Calculated properties

PET-OMat-S (machine-learned potential) run on InCdCo4Ge4 (C2/m) (remark: doubtful: the cell and its end members may not have kept one structure) finished: energy of mixing ΔE_mix (reference states: Co2CdGe2 and Co2InGe2, both in space group P-3m1) = -2.269 meV/atom